DFT results

Compound, Space group, Case, Theory, Remark, Result
BiMn2SbO6, "R3, rhombohedral", "neutral point defect Cu_i, 30-atom cell", PBEsol, -, net spin moment of the cell 25 μB; largest spin moment on one atom 3.972 μB
SiC, "I-4m2, tetragonal", "neutral point defect V_C, under +1% of biaxial strain in the (001) plane, 32-atom cell", PBEsol, "doubtful: the moment doesn't fit the electron count, so bands are partly filled on this k-mesh", net spin moment of the cell 1.864 μB; largest spin moment on one atom 0.115 μB
Ga2AlAs3, "Imm2, orthorhombic", "point defect Fe_Ga, 1 in 10", PBE, "doubtful: the moment doesn't fit the electron count, so bands are partly filled on this k-mesh", net spin moment of the cell 4.784 μB; largest spin moment on one atom 3.523 μB
GaAl2As3, "P3m1, trigonal", "neutral point defect V_As (next to 4 Al), 24-atom cell", r2SCAN, "doubtful: the moment doesn't fit the electron count, so bands are partly filled on this k-mesh", net spin moment of the cell 0.777 μB; largest spin moment on one atom 0.053 μB
Al3AsSb2, Cm, "neutral Al-on-Sb antisite, under -1% of biaxial strain in the (001) plane, 30-atom cell", PBE, doubtful, net spin moment of the cell 0.499 μB; largest spin moment on one atom 0.036 μB
K4ZnP2, R-3m, "Eu substituting for K (10-fold site), 1 in 16", PBEsol, doubtful, net spin moment of the cell 7.007 μB; largest spin moment on one atom 6.796 μB
rock-salt PbTe, Fm-3m, "neutral Pb vacancy, 32-atom cell", PBE, "doubtful: the moment doesn't fit the electron count, so bands are partly filled on this k-mesh", net spin moment of the cell 1.171 μB; largest spin moment on one atom 0.165 μB
MnNiF4, "Cmmm, orthorhombic", "neutral point defect V_Mn, 24-atom cell", PBE+U, -, net spin moment of the cell 5 μB; largest spin moment on one atom 4.601 μB
CdZnSSe, "R3m, rhombohedral", "neutral point defect V_Cd, 28-atom cell", AM05, -, net spin moment of the cell 0.004 μB; largest spin moment on one atom 0.001 μB
Al3GaN4, Pm-3m, "Se substituting for N (next to 6 Al), 1 in 16", LDA, doubtful, net spin moment of the cell 0.333 μB; largest spin moment on one atom 0.028 μB
Hf3ZrO8, "Amm2, orthorhombic", "point defect Nb_Hf (site 1 of 2), 1 in 6", vdW-DF-C09, -, net spin moment of the cell 1 μB; largest spin moment on one atom 0.757 μB
Y3AlN4, P-43m, "neutral Al vacancy, 32-atom cell", PBEsol, "doubtful: the moment doesn't fit the electron count, so bands are partly filled on this k-mesh", net spin moment of the cell 2.178 μB; largest spin moment on one atom 0.104 μB
In4AlAs5, Cm, "neutral As vacancy (site 4 of 5), 30-atom cell", PBE+D3, "doubtful: the moment doesn't fit the electron count, so bands are partly filled on this k-mesh", net spin moment of the cell 0.514 μB; largest spin moment on one atom 0.106 μB
Ta2O5, "C2/m, monoclinic", "point defect N_O (site 2 of 3), 1 in 20", SCAN, -, net spin moment of the cell 1 μB; largest spin moment on one atom 0.571 μB
YScAlN3, P3m1, "C substituting for N (next to 3 Al and 3 Sc), 1 in 12", PBE, -, net spin moment of the cell 0.958 μB
NaTlO2, "R-3m, rhombohedral", "point defect Cd_Tl, 1 in 7", PBEsol, -, net spin moment of the cell 1 μB; largest spin moment on one atom 0.119 μB
Cs2SiSe3, "C2/m, monoclinic", "point defect Al_Si, 25% Al", PBEsol, "doubtful: the moment doesn't fit the electron count, so bands are partly filled on this k-mesh", net spin moment of the cell 0.755 μB; largest spin moment on one atom 0.098 μB
TiSn2S6, "P-3m1, trigonal", "neutral point defect V_Ti, 36-atom cell", PBE+D3(BJ), "doubtful: the moment doesn't fit the electron count, so bands are partly filled on this k-mesh", net spin moment of the cell 0.638 μB; largest spin moment on one atom 0.089 μB
ZnAl2O4, "I41/amd, tetragonal", "point defect Hg_Al, 1 in 8", PBEsol, doubtful, net spin moment of the cell 0.498 μB; largest spin moment on one atom 0.092 μB
TaNbP2O10, P4mm, "neutral O vacancy (site 3 of 4), 28-atom cell", LDA, "doubtful: the moment doesn't fit the electron count, so bands are partly filled on this k-mesh", net spin moment of the cell 1.199 μB; largest spin moment on one atom 0.583 μB
MgZn3O4, "P3m1, trigonal", "neutral point defect V_Zn (site 1 of 3), 32-atom cell", PBE, "doubtful: the moment doesn't fit the electron count, so bands are partly filled on this k-mesh", net spin moment of the cell 1.75 μB; largest spin moment on one atom 0.359 μB
MgSnO2, "Pm, monoclinic", "point defect Al_Sn (site 2 of 3), 1 in 6", vdW-DF2, "doubtful: the moment doesn't fit the electron count, so bands are partly filled on this k-mesh", net spin moment of the cell 0.627 μB; largest spin moment on one atom 0.172 μB
CsSr2AsCl2, "P-6m2, hexagonal", "neutral point defect V_As, 24-atom cell", PBE, "doubtful: a missing or small moment may come from starting with too little spin, or none", net spin moment of the cell 0.000 μB; largest spin moment on one atom 0.000 μB
GaAs, Cmc21, "neutral As vacancy, under +1% of biaxial strain in the (10-10) plane, 32-atom cell", r2SCAN, "doubtful: the moment doesn't fit the electron count, so bands are partly filled on this k-mesh", net spin moment of the cell 0.630 μB; largest spin moment on one atom 0.062 μB